Simulation summary

Within r²SCAN, the W(Zr) defect (12-fold site) in Cu4Zr3Si4 (C2/m, No. 12) (1/9 substitution) is found to have a substitutional energy of 2.8 eV.
BiInAu(10-10) surface (P63mc, No. 186) (d_slab = 7.8 Å) was studied in HSE12s, where its theoretical band gap equals 0.0 eV.
In experiments on SnCo2Mn (Fm-3m), the ordered moment is 3.6 μB (L2_1, for Mn). Within PBEsol, L21 SnCo2Mn is found to have a DOS within ~0.4 eV of E_F of 0.443 states/eV per atom, a spin polarisation in the vicinity of the Fermi level of 48.23 %, a largest atomic spin magnetic moment of 3.132 μ_B, a magnetocrystalline anisotropy energy E_MCA (positive favors an easy axis) of 0.000 meV per atom, a MAE per unit volume (positive for easy-axis anisotropy) of 0.000 MJ/m³ and an orbital magnetic moment of the most magnetic element of 0.019 μ_B.
Within SevenNet-l3i5+D3(BJ) (machine-learned potential), Pd2Rb3CsSe4 (Cm, No. 8) is found to have a transverse sound velocity v_t of the polycrystalline aggregate of 1.547 km s⁻¹ and a Debye temperature (elastic) of 166.2 K.
ZnCa5O6(0 1 0) surface (C2/m, No. 12) (d_slab = 5.0 Å) was studied in r²SCAN, where its specific surface energy equals 1.7 J m⁻².
Co3Ta2Si(10-10) surface (P63/mmc, No. 194) (d_slab = 12.5 Å) was studied in HSE06, where its electron work function equals 4.5 eV.
The V(S)^{0} defect (site 4 of 7) in MoNb3S7Se (R3m, No. 160) (pure-element reservoirs, 36-atom supercell) was studied in LDA (remark: doubtful: it includes the strain energy of another functional's geometry), where its formation enthalpy equals 2.7 eV.
Within r²SCAN, Ag4NiSc5(1 1 0) surface (P4/mmm, No. 123) (d_slab = 9.3 Å) is found to have a DOS within ~0.2 eV of E_F of 0.921 states/eV per atom.
Within HSE06, Al2Ag2SSe3(1 0 0) surface (C2, No. 5) (d_slab = 10.8 Å) is found to have a theoretical band gap of 2.7 eV.
The (110) surface of TaMo (I4/mmm) (14.4 Å film) was studied in r²SCAN, where its specific surface energy equals 3.5 J m⁻².
PdNbTi2(1 1 0) surface (P4/mmm, No. 123) (d_slab = 4.5 Å) was studied in PET-OMat-S (machine-learned potential), where its specific surface energy equals 1.7 J m⁻².
Within r2SCAN-L, the H(i)^{0} defect in cuprous chromite (C2/m, No. 12) (pure-element reservoirs, 32-atom supercell) (remark: doubtful: it includes the strain energy of another functional's geometry) is found to have a formation enthalpy of 0.9 eV.
Within HSEsol, CdAg2GeSeTe3(0 1 0) surface (Cm, No. 8) (d_slab = 13.3 Å) is found to have a theoretical band gap of 1.1 eV.
Within PET-OMat-S (machine-learned potential), Hf3Ba3As5P (Cm, No. 8) is found to have a V/N of 27 Å^3/atom.
Au2Sc2Mg(1 0 0) surface (P4/mbm, No. 127) (d_slab = 7.6 Å) was studied in r²SCAN, where its average distance from each atom to its closest neighbor equals 2.754 Å, its film thickness t from the outermost nuclear positions equals 5.998 Å and its closest atom–atom distance equals 2.740 Å.
Al6CuRu7 (P4/mmm, No. 123) was studied in vdW-DF-cx (remark: doubtful: it includes the strain energy of another functional's geometry), where its formation energy from the elements equals -0.4 eV/atom.